compound  symmetry  theory  remark  bulk-to-shear modulus ratio  speed of longitudinal sound waves [km/s]  transverse elastic wave velocity v$_{t}$ [km/s]  mean sound velocity v$_{m}$ [km/s]  Debye temp. [K]  minimum lattice thermal conductivity [W/m-K]
monoclinic Ag2 Bi1 Cs1 S3  #14  r2SCAN+rVV10  -  3.36  2.78  1.28  1.45  145  0.34
orthorhombic Ni1 Pt2 Ti3  #65  r2SCAN meta-GGA  metallic, and in good metals electrons carry most of the heat  2.37  5.20  2.70  3.03  368  0.98